First-principles data

TaNb2Al(1 1 0) slab in P4/mmm, 4.8 Å thick / r²SCAN+SOC / D(E) averaged from about 0.2 eV below to about 0.2 eV above E_F: 1.215 states/eV per atom
YCuBC in P4/nmm / HSE06 / D(E) averaged from about 0.2 eV below to about 0.2 eV above E_F: 0.192 states/eV per atom
Zn4Al(0001) slab in R-3m, 10.9 Å thick / r2SCAN / D(E) averaged from about 0.2 eV below to about 0.2 eV above E_F: 0.299 states/eV per atom
Sc3Pd2Zn in P4/mmm / HSE06 / D(E) averaged from about 0.2 eV below to about 0.2 eV above E_F: 0.433 states/eV per atom
VPtB in Cmcm, (001) surface, 7.3 Å film / mBEEF / D(E) averaged from about 0.2 eV below to about 0.2 eV above E_F: 0.713 states/eV per atom
CoCu7(0 1 0) slab in P2_1/m, 5.0 Å thick / PBEsol / D(E) averaged from about 0.2 eV below to about 0.2 eV above E_F: 0.671 states/eV per atom
V2Ru3Ge2(11-20) slab in R3m, 10.4 Å thick / r2SCAN / D(E) averaged from about 0.2 eV below to about 0.2 eV above E_F: 0.481 states/eV per atom
PdNb2S4Se2 in C2/m, sheet, 2 layers thick / LDA / D(E) averaged from about 0.2 eV below to about 0.2 eV above E_F: 0.180 states/eV per atom
Co3PdNi in R3m, (11-20) surface, 8.9 Å film / MGGAC / D(E) averaged from about 0.2 eV below to about 0.2 eV above E_F: 0.686 states/eV per atom / spin polarisation of the electronic states near the Fermi level: -59.86 % / largest single-site spin moment (m_max): 2.101 μB
MoNiB2(0 0 1) slab in Pnma, 8.9 Å thick / HSE06 / D(E) averaged from about 0.2 eV below to about 0.2 eV above E_F: 0.207 states/eV per atom
HfRuCoAl in F-43m / PBEsol (remark: doubtful) / D(E) averaged from about 0.2 eV below to about 0.2 eV above E_F: 0.111 states/eV per atom
Pt4Ag, (101) film, ~10 Å thick ({531} of the parent cubic lattice), outermost Pt replaced by Ni / BEEF-vdW / D(E) averaged from about 0.2 eV below to about 0.2 eV above E_F: 1.232 states/eV per atom / spin polarisation of the electronic states near the Fermi level: -21.30 % / largest single-site spin moment (m_max): 0.833 μB
Hf5Rh4Zn in P4/mmm / r2SCAN / D(E) averaged from about 0.2 eV below to about 0.2 eV above E_F: 0.661 states/eV per atom
LaPtGe2(0 0 1) slab in Cmcm, 8.8 Å thick / HSE06 / D(E) averaged from about 0.2 eV below to about 0.2 eV above E_F: 0.332 states/eV per atom
Hf2VTe6 in C2/m, sheet, 1-layer / r2SCAN / D(E) averaged from about 0.2 eV below to about 0.2 eV above E_F: 0.337 states/eV per atom / spin polarisation of the electronic states near the Fermi level: 55.49 % / largest single-site spin moment (m_max): 1.934 μB
Ru3ZnSi2 in P4/mmm / r2SCAN / D(E) averaged from about 0.2 eV below to about 0.2 eV above E_F: 0.613 states/eV per atom